Computed values

hcp La (P63/mmc), +0.8% biaxial strain in the (0001) plane / BLYP (remark: doubtful) / mean magnitude of the group velocity on the Fermi surface 3.119 10⁵ m/s
I2N2TiZr (Pmm2, #25) / PET-OMAD-S+D3(BJ) (machine-learned potential) (remark: without LO-TO splitting) / top zone-centre optical mode 664 1/cm
TiSiO4 (F-43m) / PBEsol (remark: doubtful) / hole conductivity effective mass (directional harmonic mean) 1.628 m₀
NiSiTi (P-62m, #189) / LDA / computed E_gap 0.00 eV
AsRu2Se (Pmm2, #25), same cell size and shape as Ru2AsS / r²SCAN / density of states N(E) averaged over approximately EF ± 0.2 eV 0.486 states/eV per atom / mean magnitude of the group velocity on the Fermi surface 3.847 10⁵ m/s
ordered Ta0.5Nb0.5Si (Immm, #71) / PET-OMat-S (machine-learned potential) / Hill shear modulus 76.59 GPa / E_VRH 199.0 GPa / Poisson's ratio νH in the Hill approximation 0.299 / longitudinal wave speed cL in a polycrystal 5.574 km/s / transverse sound velocity vt of the polycrystalline aggregate 2.984 km/s / Debye characteristic temperature from elastic data 394.4 K
K2NiF4-type strontium orthostannate (I4/mmm, #139) / rigid-ion Morse (force field) / atomic volume 15.0 Å3/atom
Bi3O7Ta (P-1, #2) / PBEsol / computed E_gap 2.44 eV